Simulation summary

| Formula | Symmetry | Case | Theory | Remark | Result |
|---|---|---|---|---|---|
| α-cristobalite SiO2(101) with 4.9 single silanols per nm² | - | C atom (in C4H15HfN2O3Si; bonded to 3 H and N; C-N 1.47 Å; one of 3 alike) of the adsorbed product of the step Hf-O-H* + SiH(NMe2)3 → Hf-O-SiH(NMe2)2* + HNMe2 (earlier: HfCl4 binds at O-H and loses Cl as HCl, then H2O replaces the grafted group's Cl with OH, releasing HCl (three times)), coverage 0.61 per nm² | r2SCAN ΔSCF on r2SCAN+rVV10 geometries | not checked against measurements; the product may have lower forms | C 1s XPS chemical shift vs. gas-phase SiH[N(CH3)2]3 (C bonded to 3 H and N) 0.64 eV; C 1s core-electron binding-energy shift excluding final-state relaxation, relative to C coordinated by 3 H and N in gas-phase SiH(NMe₂)₃ 1.21 eV; final-state (screening) part of the C 1s shift (relative to C bonded to 3 H and N in gaseous SiH(NMe2)3) -0.57 eV |
| β-Si3N4(0001) surface with 6.0 NH2 and 6.0 NH groups per nm² | - | C atom (in C6H19HfN4; bonded to 2 H, N and C; one of 2 alike) of the adsorbed product of the step N-Hf(NEtMe)3* + N2H4 → N-Hf(NEtMe)2(NHNH2)* + HNEtMe (earlier: Hf(NEtMe)4 binds at N-H and loses NEtMe as HNEtMe), coverage 0.67 per nm² | HSE06 ΔSCF on r2SCAN+rVV10 geometries | not checked against measurements; the product may have lower forms | ΔBE(C 1s) vs. gas-phase TEMAHf (reference C bonded to 2 H, N and C) -1.49 eV |
| (2×1)-reconstructed Si(100) surface with each dimer atom capped by one Cl | - | C atom (in C6H10; bonded to 2 C, and to Cl of the surface) of reacted 3-hexyne (turned into C6H10Cl (with Cl from the slab, on Si)), coverage 0.85 per nm² | r2SCAN ΔSCF on r2SCAN+rVV10 geometries | not checked against measurements; other products may be lower | core-level C 1s binding-energy shift (relative to C bonded to 2 C in gaseous hexyne) 0.97 eV; initial-state part of the C 1s shift (relative to C bonded to 2 C in gaseous hexyne) 3.40 eV; final-state (screening) part of the C 1s shift (relative to C bonded to 2 C in gaseous hexyne) -2.43 eV |
| bare Mo(110) | - | C atom (in C10H9ClHf; bonded to H, 2 C and Hf, and to Mo of the surface; one of 2 alike) of reacted HfCp2Cl2 (split into C10H9ClHf (on Mo), H (on Mo) and Cl (on Mo)), coverage 0.89 per nm² | r2SCAN ΔSCF on r2SCAN+rVV10 geometries | not checked against measurements; other products may be lower | core-level C 1s binding-energy shift (relative to C bonded to H, 2 C and Hf in gaseous HfCp2Cl2, after adding the adsorbate-free surface's work function) -1.52 eV; initial-state part of the C 1s shift (relative to C bonded to H, 2 C and Hf in gaseous HfCp2Cl2, after adding the adsorbate-free surface's work function) 1.17 eV; final-state (screening) part of the C 1s shift (relative to C bonded to H, 2 C and Hf in gaseous HfCp2Cl2, after adding the adsorbate-free surface's work function) -2.69 eV |
| bare alpha-Al2O3 (0001) | - | C atom (bonded to 2 C and F; one of 2 alike) of intact adsorbed hexafluorobutadiene, coverage 0.73 per nm² | PBEsol ΔSCF on r2SCAN+rVV10 geometries | not checked against measurements | core-level C 1s binding-energy shift (relative to C bonded to 2 C and F in gaseous C4F6) -1.99 eV |
| bare Ru(0001) | - | C atom (bonded to 3 H and F) of intact adsorbed CH3F, coverage 0.99 per nm² | PBEsol ΔSCF on r2SCAN+rVV10 geometries | not checked against measurements | C 1s binding energy shift relative to C bonded to 3 H and F in gas-phase CH3F, with the work function of the adsorbate-free surface added -1.90 eV |
| clean m-HfO2(-111) | - | C atom (bonded to H and 2 C; one of 5 alike) of intact adsorbed aniline, coverage 0.76 per nm² | r2SCAN ΔSCF on r2SCAN+rVV10 geometries | not checked against measurements | core-level C 1s binding-energy shift (relative to C bonded to H and 2 C in gaseous aniline, 1.39 and 1.40 Å from its heavy neighbours) 0.13 eV; initial-state part of the C 1s shift (relative to C bonded to H and 2 C in gaseous aniline, 1.39 and 1.40 Å from its heavy neighbours) 1.27 eV; final-state (screening) part of the C 1s shift (relative to C bonded to H and 2 C in gaseous aniline, 1.39 and 1.40 Å from its heavy neighbours) -1.14 eV |
| 4H-SiC | P63mc | S on Si's site, 4H polytype, charge 0, on the Si site with 4 C at 1.88 to 1.89 Å, atom: C with 3 Si at 1.77 to 1.78 Å, 2.5 Å from the defect | HSE06 ΔSCF on r2SCAN geometries | such values missed their lab check | ΔEB(C 1s) relative to the same site in the perfect lattice -2.11 eV; C 1s core-level binding energy shift relative to the average over C sites in the perfect crystal -2.14 eV |
| 0.25 ML O(fcc)/Ir(111)-(2×2) | - | C atom (in CH3; bonded to 3 H, and to O of the surface) of reacted AlHMe2 (split into CH3Al (on Ir and O), H (on Ir) and CH3 (on O)), coverage 0.98 per nm² | PBEsol ΔSCF on r2SCAN+rVV10 geometries | not checked against measurements; other products may be lower | core-level C 1s binding-energy shift (relative to C bonded to 3 H and Al in gaseous AlHMe2, after adding the adsorbate-free surface's work function) 1.47 eV |
| C | Fd-3m | Sn on C's site next to interstitial H, charge +1, atom: C with 4 C at 1.54 to 1.55 Å and 1 Sn at 2.57 Å, 1.8 Å from the defect | HSE06 ΔSCF on r2SCAN geometries | such values missed their lab check | EB(C 1s) − EB(C 1s, perfect crystal) 1.49 eV |
| clean Cu(111) | - | C atom (bonded to 2 H, C and S) of intact adsorbed EtSH, coverage 1.14 per nm² | r2SCAN ΔSCF on r2SCAN+rVV10 geometries | not checked against measurements | core-level C 1s binding-energy shift (relative to C bonded to 2 H, C and S in gaseous EtSH, after adding the adsorbate-free surface's work function) -1.24 eV; initial-state part of the C 1s shift (relative to C bonded to 2 H, C and S in gaseous EtSH, after adding the adsorbate-free surface's work function) 1.29 eV; final-state (screening) part of the C 1s shift (relative to C bonded to 2 H, C and S in gaseous EtSH, after adding the adsorbate-free surface's work function) -2.53 eV |
| bare amorphous InGaZnO4 | - | C atom (bonded to 3 H and C; one of 3 alike) of intact adsorbed dicobalt hexacarbonyl tert-butylacetylene, coverage 0.86 per nm² | r2SCAN ΔSCF on r2SCAN+rVV10 geometries | not checked against measurements; one small patch, and a learned potential made the glass | core-level C 1s binding-energy shift (relative to C bonded to 3 H and C in gaseous CCTBA) -0.10 eV; initial-state part of the C 1s shift (relative to C bonded to 3 H and C in gaseous CCTBA) 0.56 eV; final-state (screening) part of the C 1s shift (relative to C bonded to 3 H and C in gaseous CCTBA) -0.66 eV |
| clean (110)-oriented NiAl surface | - | C atom (bonded to 3 H and Si; one of 2 alike) of intact adsorbed SiMe2(NMe2)2, coverage 1.08 per nm² | PBEsol ΔSCF on r2SCAN+rVV10 geometries | not checked against measurements; the hole is probably overscreened in this small cell | C 1s core-level shift (CLS) referenced to C with 3 H and one Si as neighbors in the free SiMe2(NMe2)2 molecule, with the adsorbate-free substrate's work function added 0.16 eV |
| clean (100)-oriented TiN surface | - | C atom (bonded to H, C and N; one of 2 alike) of intact adsorbed 1,3-dimethylimidazol-2-ylidene, coverage 0.86 per nm² | RPBE ΔSCF on r2SCAN+rVV10 geometries | not checked against measurements; the hole is probably overscreened in this small cell; a charge-transfer final state, so the main line may lie higher | core-level C 1s binding-energy shift (relative to C bonded to H, C and N in gaseous IMe, after adding the adsorbate-free surface's work function) -1.67 eV |
| clean (110)-oriented RuAl surface | - | C atom (in C2H5N; bonded to 2 H and N, and to Ru of the surface) of reacted Ta(NMe2)5 (split into C8H24N4Ta (on Al and Ru), C2H5N (on Al and Ru) and H (on Ru)), coverage 1.00 per nm² | r2SCAN ΔSCF on r2SCAN+rVV10 geometries | not checked against measurements; other products may be lower | C 1s core-electron binding energy shift ΔCEBE relative to C with 3 H and N as bonded neighbours in Ta(NMe2)5 vapour, after adding the work function of the surface without the adsorbate -1.01 eV; initial-state part of the C 1s shift (relative to C bonded to 3 H and N in gaseous Ta(NMe2)5, after adding the adsorbate-free surface's work function) 2.07 eV; final-state (screening) part of the C 1s shift (relative to C bonded to 3 H and N in gaseous Ta(NMe2)5, after adding the adsorbate-free surface's work function) -3.08 eV |
| N2 O1 Si2 | Cmc21 | vacancy–C complex (Va_O–C_N), charge -1, atom: C with 3 Si at 1.75 to 1.76 Å, part of the defect | PBEsol ΔSCF on r2SCAN geometries | such values missed their lab check | C 1s XPS chemical shift vs. C on the N site (q = -1) 0.11 eV |
| clean Rh(111) | - | C atom (bonded to H, N and C, and to Rh of the surface; one of 2 alike) of intact adsorbed pyridine, coverage 1.01 per nm² | PBEsol ΔSCF on r2SCAN+rVV10 geometries | not checked against measurements | core-level C 1s binding-energy shift (relative to C bonded to H, N and C in gaseous pyridine, after adding the adsorbate-free surface's work function) -1.22 eV |
| model 4 of the polar SiO2/4H-SiC interfaces | - | C atom (bonded to 3 Si at 1.88 Å; 0.0 Å from the defect's centre; 0.4 Å into the amorphous SiO2 from the interface at the Si face (0001) of 4H-SiC) at a C dangling bond (backed by three Si, a C adatom on the hollow site) (charge -1; 0.4 Å into the amorphous SiO2 from the interface at the Si face (0001) of 4H-SiC) in a stack | PBEsol ΔSCF on HSE06 geometries | atoms' shifts narrowly missed their lab check; one small model of the interface | ΔEB(C 1s) relative to the same atom in the defect-free system -1.75 eV; initial-state C 1s binding energy shift relative to the same atom in the defect-free structure -1.42 eV; core-hole screening contribution to the C 1s shift with respect to the same atom in the absence of the defect -0.33 eV |
| clean Al(111) | - | C atom (in C8H10O2Ru; bonded to 3 C and Ru; one of 2 alike) of the adsorbed product of the step Ru(dmbd)(CO)3 → Ru(dmbd)(CO)2* + CO* (dmbd = 2,3-dimethylbutadiene), coverage 0.91 per nm² | r2SCAN ΔSCF on r2SCAN+rVV10 geometries | not checked against measurements; the product may have lower forms | core-level C 1s binding-energy shift (relative to C bonded to 3 C and Ru in gaseous Ru(dmbd)(CO)3, after adding the adsorbate-free surface's work function) -1.78 eV; initial-state part of the C 1s shift (relative to C bonded to 3 C and Ru in gaseous Ru(dmbd)(CO)3, after adding the adsorbate-free surface's work function) 0.45 eV; final-state (screening) part of the C 1s shift (relative to C bonded to 3 C and Ru in gaseous Ru(dmbd)(CO)3, after adding the adsorbate-free surface's work function) -2.23 eV |